Calculated properties

compound; space group; case; method; remark; substitution energy [eV]
monoclinic NbTa2C3; C2/m; Ti at the Nb position (Ti(Nb)), 1/5 substitution; PET-MAD-S 1.6 (machine-learned potential); -; -0.96
hexagonal MoW3S8; P-6m2; Sc at the Mo position (Sc(Mo)), 1/4 substitution; SevenNet-l3i5+D3(BJ) (machine-learned potential); -; -0.43
Ti2HfCN2; P3m1; W substituting for Hf, 1 in 4; revTPSS; doubtful: it includes the strain energy of another functional's geometry; 2.68
Ge3Si13; P1; Ga substituting for Si (site 4 of 13), 1 in 26; PET-MAD-S 1.6 (machine-learned potential); -; 0.16
rhombohedral Zr6CN3; R3; S at the N position (S(N)) (site 3 of 3), 1/9 substitution; SevenNet-0 (machine-learned potential); -; 0.60
rhombohedral Cu3InO2; R-3m; Ni at the Cu position (Ni(Cu)), 1/12 substitution; GGA-PBE; doubtful: it includes the strain energy of another functional's geometry; 0.20
Mg2GeSiN4; P21; O substituting for N (site 4 of 4), 1 in 16; GGA-PBEsol; -; -0.44
monoclinic PdSeS; P21/c; As at the S position (As(S)), 1/8 substitution; SevenNet-l3i5 (machine-learned potential); doubtful: it includes the strain energy of another functional's geometry; 0.19
In2Ga2SSe3; P3m1; Si substituting for Ga (next to 1 In and 3 Se), under +1% of biaxial strain in the (0001) plane (on the ordered crystal's own axes), 1 in 8; r2SCAN+rVV10; doubtful; 1.87
cubic boron antimonide; -; Si at the B position (Si(B)), 1/16 substitution; r2SCAN+D3(BJ)-ATM; -; 1.43
B3 zinc oxide; -; Ga at the Zn position (Ga(Zn)), 1/16 substitution; PBE+D3; doubtful: it includes the strain energy of another functional's geometry; -0.69
Se; P3121; Sb substituting for Se, under -0.8% of biaxial strain in the (0001) plane, 1 in 27; AM05; doubtful: it includes the strain energy of another functional's geometry; 0.01
trigonal Mo2S3Se; P-3m1; Bi at the Se position (Bi(Se)), 1/6 substitution; r2SCAN+D3(BJ); -; 2.27
Ba2ZrTiO6; P4mm; Hf substituting for Ti, 1 in 4; GGA-PBEsol; doubtful; -1.18
monoclinic Sn2Hf2S7Te; Cm; Sb at the Hf position (Sb(Hf)), 1/4 substitution; r²SCAN; -; 4.42
NaIO2F2; Cmcm; Cd substituting for Na, 1 in 4; r²SCAN; doubtful; 3.25
zinc-blende boron nitride; -; Si at the N position (Si(N)), 1/27 substitution; PBE+D3; doubtful: it includes the strain energy of another functional's geometry; 11.41
trigonal Hf2S2SeTe; P3m1; Cl at the Te position (Cl(Te)), 1/4 substitution; rVV10; -; -1.42
Sc2Ge2S5; P-3m1; Mg substituting for Sc, 1 in 8; rev-vdW-DF2; -; 2.43
BeZn4SeTe4; Cm; Al substituting for Zn (site 4 of 4), 1 in 12; MACE-MPA-0 (machine-learned potential); -; 0.49
hexagonal Nb5C2N3; P-6m2; Cl at the C position (Cl(C)), 1/8 substitution; r²SCAN; -; -0.01
orthorhombic In2BrI; Amm2; Se at the Br position (Se(Br)), 1/6 substitution; SCAN; doubtful: it includes the strain energy of another functional's geometry; 1.45
Mg3S2Se; C2/m; As substituting for S, under +2% of biaxial strain in the (11-20) plane ({110} on the underlying cubic axes), 1 in 8; PBE+D3(BJ); doubtful: it includes the strain energy of another functional's geometry; 3.45
tetragonal Os2CsO6; I41/amd; Ba at the Cs position (Ba(Cs)), 1/4 substitution; PET-MAD-S 1.6 (machine-learned potential); -; -2.49